2H-MoSe$_2$ (P63/mmc) doped on the Se site to Cl/(Cl + Se) = 6.25% (2.0×10²¹ cm⁻³) (bulk layered structure, periodically repeated neutral impurities, r2SCAN+rVV10 lattice of the pure host, spin-orbit coupling not included) was studied in r2SCAN on r2SCAN+rVV10 geometries (remark: not checked against measurements), where its calculated centre of gravity of the majority-spin impurity band in the band gap above the top of the valence band equals 0.90 eV, its calculated bottom of the majority-spin impurity band in the band gap, measured from the valence band maximum equals 0.55 eV, its calculated in-gap impurity band (IB) upper edge for majority spin (VBM = 0) equals 1.33 eV, its degree of filling of the spin-majority impurity band in the forbidden gap equals 77 %, its percentage chlorine character of the dopant-induced in-gap band in the majority spin channel equals 7 % and its proportion of the impurity-induced majority-spin gap states on the chlorine atom's nearest neighbours equals 79 %.

Bi-doped 4H-SiC (P6₃mc, 1.56% of Si sites substituted, 7.6×10²⁰ cm⁻³) (ordered array of neutral impurities on quasi-cubic (k) sites, 4 nearest-neighbor C, pure host's r2SCAN lattice, local symmetry 3m, spin-orbit coupling neglected) was studied in LAK on r2SCAN geometries (remark: not checked against measurements; another form is close in energy, and other methods may prefer it), where its calculated centre of gravity of the majority-spin impurity band in the band gap above the top of the valence band equals 2.77 eV, its calculated bottom of the majority-spin impurity band in the band gap, measured from the valence band maximum equals 2.36 eV, its calculated in-gap impurity band (IB) upper edge for majority spin (VBM = 0) equals 2.97 eV, its degree of filling of the spin-majority impurity band in the forbidden gap equals 77 %, its percentage bismuth character of the dopant-induced in-gap band in the majority spin channel equals 31 % and its proportion of the impurity-induced majority-spin gap states on the bismuth atom's nearest neighbours equals 39 %.

Within r2SCAN, diamond (Fd-3m) with N on 1.56% of the C sites (2.8×10²¹ cm⁻³) (periodic array of neutral dopants, at the undoped r2SCAN lattice, site symmetry 3m, no spin-orbit coupling) (remark: not checked against measurements) is found to have a calculated centre of gravity of the majority-spin impurity band in the band gap above the top of the valence band of 2.29 eV, a calculated bottom of the majority-spin impurity band in the band gap, measured from the valence band maximum of 1.87 eV, a calculated in-gap impurity band (IB) upper edge for majority spin (VBM = 0) of 2.45 eV, a degree of filling of the spin-majority impurity band in the forbidden gap of 100 %, a percentage nitrogen character of the dopant-induced in-gap band in the majority spin channel of 27 % and a proportion of the impurity-induced majority-spin gap states on the nitrogen atom's nearest neighbours of 47 %.

Within LAK on r2SCAN geometries, bulk InP (F-43m) in which 3.7% of the phosphorus sites are occupied by germanium (impurity density 7.3×10²⁰ cm⁻³) (periodically repeated neutral impurity, at the pure host's r2SCAN+rVV10 lattice constants, SOC not included) (remark: not checked against measurements; its carriers are neither clearly free nor bound; the valence band edge is ill-defined) is found to have a calculated centre of gravity of the majority-spin impurity band in the band gap above the top of the valence band of 0.08 eV, a calculated bottom of the majority-spin impurity band in the band gap, measured from the valence band maximum of -0.04 eV, a calculated in-gap impurity band (IB) upper edge for majority spin (VBM = 0) of 0.26 eV, a degree of filling of the spin-majority impurity band in the forbidden gap of 70 %, a percentage germanium character of the dopant-induced in-gap band in the majority spin channel of 18 % and a proportion of the impurity-induced majority-spin gap states on the germanium atom's nearest neighbours of 18 %.